Calculated properties

formula, space group, case, experimental value, method, remark, computed smallest direct gap [eV]
In8Te3Se3S2, P3m1, +2.4% uniaxial strain along [1-100], -, HSE06@PBE, doubtful: the gap is so narrow that the bands may be crossed or inverted, 0.080
lithium chloride (LiCl), Fm-3m, on the lattice of LiBr, "unstrained LiCl (rock-salt, Fm-3m): band gap = 9.5 eV (approximate)", GW (G0W0 from PBE), -, 8.146